First-principles data

- tetragonal P42/nmc Hf0.5Zr0.5O2 with Y substituting 3.12% of the cation sites and F substituting 1.56% of the anion sites, stress-free, one quasi-random Zr16Hf15YO63F cell: PBEsol (remark: not checked against measurements) mean optical dielectric constant 5.32
- Al,P-codoped polar orthorhombic Hf0.5Zr0.5O2 (Pca2₁) with 6.25% Al and 6.25% P on the cation sites, stress-free, one quasi-random Hf14Zr14Al2P2O64 cell: HSE06 (remark: not checked against measurements) mean optical dielectric constant 4.33
- monoclinic (P21/c) ZrO2 with La on 9.38% of the cation sites and V on 9.38% of the cation sites, stress-free, one quasi-random Zr26La3V3O64 cell: PBEsol (remark: not checked against measurements) mean optical dielectric constant 5.58
- tetragonal Hf0.5Zr0.5O2:Ba,W (P42/nmc, 6.25% Ba and 6.25% W relative to all cations), stress-free, one quasi-random Hf14Zr14Ba2W2O64 cell: HSE06 (remark: not checked against measurements; the tetragonal cell is distorted, and is tetragonal only on average) mean optical dielectric constant 4.57
- monoclinic (P21/c) HfO2 with La on 12.5% of the cation sites and compensating vacancies on 3.12% of the O sites, with the dopants filling adjacent cation planes in turn, normal to the polar phase's c axis, stress-free, Hf28La4O62 cell: r2SCAN+rVV10 (remark: not checked against measurements) mean optical dielectric constant 4.54
- Al,V-codoped polar orthorhombic ZrO2 (Pca2₁) with 3.12% Al and 3.12% V on the cation sites, stress-free, one quasi-random Zr30AlVO64 cell: r2SCAN (remark: not checked against measurements) mean optical dielectric constant 5.07
- polar orthorhombic (Pca21) Hf0.5Zr0.5O2 with La on 9.38% of the cation sites and V on 9.38% of the cation sites, stress-free, one quasi-random Hf13Zr13La3V3O64 cell: LDA (remark: not checked against measurements) mean optical dielectric constant 5.61
- Ca-Ta co-doped m-Hf0.5Zr0.5O2 (P21/c), 6.25 cat% Ca and 12.5 cat% Ta, stress-free, one quasi-random Hf13Zr13Ta4Ca2O64 cell: LDA (remark: not checked against measurements) mean optical dielectric constant 5.18
- tetragonal P42/nmc ZrO2 with C occupying 1.56% of anion sites and compensating V_O on 1.56% of O sites, stress-free, Zr32CO62 cell: r2SCAN+rVV10 (remark: not checked against measurements) mean optical dielectric constant 5.25
- monoclinic (P21/c) HfO2 with Ba on 6.25% of the cation sites and Ta on 12.5% of the cation sites, stress-free, one quasi-random Hf26Ta4Ba2O64 cell: PBEsol (remark: not checked against measurements) mean optical dielectric constant 5.08